First-principles data

When MgNV3 (Pm-3m) is calculated with MS0, the magnetic moment per atom is 0.6 Bohr magnetons per atom.
When SrFeBi2O6 (R3) (+3% uniaxial strain along [0001]) is calculated with HSE06 hybrid DFT, the magnetic moment per atom is 0.4 Bohr magnetons per atom.
When Co2NiPt2 (R3m) (on the lattice of Co2NiAl2) is calculated with DFT (PBEsol), the magnetic moment per atom is 0.9 Bohr magnetons per atom.
We ran OFR2 on gamma′-trinickel aluminide (ε_biax = +1% in the (001) plane) and found that its magnetic moment per atom is 0.2 Bohr magnetons per atom. When unstrained Ni3Al (Pm-3m) is measured, the saturation moment per atom is 0.0563 μB (magnetization measurement).